{"formula": "hexagonal InCa3", "sg": "P6_3/mmc", "xc": "DFT-r2SCAN", "absorptive part of the interband relative permittivity at 0.5 eV": 7.6, "absorptive part of the interband relative permittivity at 0.75 eV": 21, "absorptive part of the interband relative permittivity at 1 eV": 35, "absorptive part of the interband relative permittivity at 1.25 eV": 31, "absorptive part of the interband relative permittivity at 1.5 eV": 27, "absorptive part of the interband relative permittivity at 2 eV": 14}
{"formula": "monoclinic Sc2BaF8", "sg": "C2", "xc": "r²SCAN + spin-orbit coupling", "spin-splitting energy ΔE (VB) [meV]": 6, "magnitude of the conduction-band spin splitting [meV]": 10}
{"formula": "monoclinic C15H20BrNO3", "sg": "P2_1", "xc": "r²SCAN+rVV10", "average electron effective mass [m_0]": 9.10}
{"formula": "monoclinic AmAlRa2O5", "sg": "P2_1", "xc": "r²SCAN shifted to the HSE06 gap", "index of refraction at 54° to the a-axis for a wavelength of 589 nm": 1.93, "refractive index for 589 nm light polarised parallel to the b-axis": 2.40, "n at 589 nm along the indicatrix axis 27° from the crystallographic c axis": 2.42}
{"formula": "monoclinic MoRb2CsF6", "sg": "P2_1/c", "xc": "r²SCAN+U", "n(Cs 5p) per atom summed over filled states": 5.9, "centre of gravity of the occupied Cs 5p states with respect to the top of the valence band [eV]": -7.65, "n(Rb 4p) per atom summed over filled states": 6.0, "centre of gravity of the occupied Rb 4p states with respect to the top of the valence band [eV]": -10.03, "n(Mo 4d) per atom summed over filled states": 3.9, "centre of gravity of the occupied Mo 4d states with respect to the top of the valence band [eV]": -2.34}
{"formula": "monoclinic TlKCs2O3", "sg": "C2/m", "xc": "r²SCAN+rVV10", "E(VB) − E(VB−1) [eV]": 0.00}
{"formula": "tetragonal BiAgSr2", "sg": "P4/mmm", "xc": "DFT-HSE06", "calculated Eg [eV]": 0.00}
{"formula": "orthorhombic Au6ZrSc", "sg": "Pmm2", "xc": "DFT-r2SCAN", "Re(ε) at 633 nm": 1.1, "imaginary part of the dielectric function at 633 nm": 16}
{"formula": "rhombohedral ScCuOS", "sg": "R-3m", "xc": "DFT-r2SCAN", "hull distance [meV/atom]": 50, "cohesive energy [eV/atom]": 5.55, "density [g/cm^3]": 4.78}
{"formula": "tetragonal PuOCl4", "sg": "I4/m", "xc": "r²SCAN+rVV10 shifted to the HSE06 gap", "refractive index in the long-wavelength limit": 2.33, "optical permittivity ε_opt": 5.43, "refractive index at 589 nm": 2.92, "zero-frequency electronic birefringence Δn(0)": 0.245, "optical birefringence at 589 nm": 0.695, "direct absorption onset at α = 1 μm⁻¹ [eV]": 1.79}
{"formula": "tetragonal PtY5S4", "sg": "I4/mmm", "xc": "DFT-r2SCAN", "Bader volume averaged over Y sites [Å³]": 15.2, "Bader volume averaged over Pt sites [Å³]": 33.7, "Bader volume averaged over S sites [Å³]": 27.4}
{"formula": "KLi4Cu3F12", "sg": "Im-3", "xc": "DFT-r2SCAN", "absorptive part of the interband relative permittivity at 0.5 eV": 0.00, "absorptive part of the interband relative permittivity at 0.75 eV": 0.00, "absorptive part of the interband relative permittivity at 1 eV": 0.23, "absorptive part of the interband relative permittivity at 1.25 eV": 0.18, "absorptive part of the interband relative permittivity at 1.5 eV": 0.12, "absorptive part of the interband relative permittivity at 2 eV": 0.05}
{"formula": "FeInCrF6", "sg": "C2", "xc": "r²SCAN+U", "electric field gradient (EFG) Vzz at iron nuclei [×10²¹ V/m²]": 18.9, "η of the EFG at Fe": 0.36, "electric field gradient (EFG) Vzz at indium nuclei [×10²¹ V/m²]": -2.62, "η of the EFG at In": 0.22, "abs(CQ) for In [MHz]": 49.0, "highest pure quadrupole resonance frequency of indium [MHz]": 8.13}
{"formula": "orthorhombic Rh5Zr2Sb", "sg": "Pbam", "xc": "DFT-r2SCAN", "Bader volume averaged over Zr sites [Å³]": 12.1, "Bader volume averaged over Rh sites [Å³]": 17.3, "Bader volume averaged over Sb sites [Å³]": 17.4}
{"formula": "UCmO4", "sg": "R-3m", "xc": "r²SCAN+U shifted to the HSE06 gap", "direct absorption onset at α = 1 μm⁻¹ [eV]": 2.96, "calculated excess of the optical onset over the energy gap [eV]": 0.25, "direct absorption onset at α = 10 μm⁻¹ [eV]": 4.04, "direct absorption coefficient at 589 nm [per μm]": 0.00, "theoretical maximum power conversion efficiency of a 0.5 μm thick solar cell from direct absorption [%]": 4.7}
{"formula": "CrWO4", "sg": "Cmmm", "xc": "r²SCAN+U", "calculated Eg [eV]": 0.78}
{"formula": "monoclinic PdY2GeSi", "sg": "C2/m", "xc": "DFT-r2SCAN", "electric field gradient (EFG) Vzz at palladium nuclei [×10²¹ V/m²]": 4.92, "η of the EFG at Pd": 0.21, "abs(CQ) for Pd [MHz]": 78.5, "highest pure quadrupole resonance frequency of palladium [MHz]": 23.3, "electric field gradient (EFG) Vzz at germanium nuclei [×10²¹ V/m²]": 10.0, "η of the EFG at Ge": 0.79}
{"formula": "orthorhombic NiCu2GeO4", "sg": "Fmm2", "xc": "r²SCAN+U", "Cu magnetic moment [μB]": 0.10, "Ni magnetic moment [μB]": 1.57}
{"formula": "tetragonal In2Ni9Cr", "sg": "P4/mmm", "xc": "DFT-r2SCAN", "average Bader charge of Cr [e]": 0.86, "average Bader charge of Ni [e]": -0.21, "average Bader charge of In [e]": 0.53}
{"formula": "orthorhombic Al5Pt3Sc2", "sg": "Cmc2_1", "xc": "DFT-r2SCAN", "volume [A^3/atom]": 16.9}
{"formula": "monoclinic C8H7KO2Se", "sg": "P2_1/c", "xc": "r²SCAN+rVV10", "modulus of rigidity (G) [GPa]": 7.0, "tensile modulus [GPa]": 18.1, "Poisson ratio": 0.29, "density [g/cm^3]": 1.94, "bulk modulus B [GPa]": 13.7, "A^U": 0.74}
{"formula": "rhombohedral InPdSrBa", "sg": "R3m", "xc": "r²SCAN+rVV10", "ΔEf [eV/atom]": -0.49}
{"formula": "monoclinic Fr2GeB4O9", "sg": "C2", "xc": "DFT-r2SCAN", "Bader volume averaged over Fr sites [Å³]": 40.1, "Bader volume averaged over Ge sites [Å³]": 7.7, "Bader volume averaged over B sites [Å³]": 1.4, "Bader volume averaged over O sites [Å³]": 15.9}
{"formula": "monoclinic CrGaLiO4", "sg": "C2/c", "xc": "DFT-HSE06", "calculated Eg [eV]": 2.19}